DFT results

crystal, symmetry, functional, result
Na2CuAs, "Cmcm, orthorhombic", r2SCAN+rVV10, calculated direct band gap 0.96 eV
KNiFeF6, "P42/mmc, tetragonal", DFT (PBE), calculated direct band gap 0.51 eV
Cs2CdBr4, "I4/mmm, tetragonal", HSE06 hybrid DFT, calculated direct band gap 3.87 eV
ThHfO4, "I41/amd, tetragonal", HSE06 hybrid DFT, calculated direct band gap 5.74 eV
Y4As2Te3, P-3m1, HSE06 hybrid DFT, calculated direct band gap 1.14 eV
NaMgBi, "Pnma, orthorhombic", HSE06 hybrid DFT, calculated direct band gap 0.55 eV
Sb3O7(OH), "P1, triclinic", DFT-LDA, calculated direct band gap 1.35 eV
Lu11Ag9F42, "P-6, hexagonal", HSE06 hybrid DFT, calculated direct band gap 4.61 eV; crystal density 7.73 g/cc; energy relative to the most stable decomposition products 21 meV atom⁻¹
BaCuBS3, "P21/c, monoclinic", r2SCAN meta-GGA, calculated direct band gap 1.73 eV
MgB2C2, P-3m1, r2SCANh, calculated direct band gap 4.06 eV; crystal density 3.17 g/cc; energy relative to the most stable decomposition products 202 meV atom⁻¹
Hg3Re2O8S2, R-3m, HSE06 hybrid DFT, calculated direct band gap 4.87 eV; bandgap calculated with spin–orbit coupling (SOC) 4.83 eV; crystal density 5.65 g/cc; energy relative to the most stable decomposition products -20 meV atom⁻¹
Na2Mg(SO3)2·2H2O, "P-1, triclinic", HSE06+D3, calculated direct band gap 6.64 eV; crystal density 2.36 g/cc; energy relative to the most stable decomposition products 63 meV atom⁻¹
Tl2HfBr6, "P4/mnc, tetragonal", HSE06 hybrid DFT, calculated direct band gap 4.15 eV
Cs2TlCuF6, "Fm-3m, cubic", r2SCAN+rVV10, calculated direct band gap 0.60 eV
BaMg2Sb2, "I4/mmm, tetragonal", HSE06 hybrid DFT, calculated direct band gap 1.20 eV
LuCuS2, P2/m, HSE06 hybrid DFT, calculated direct band gap 2.54 eV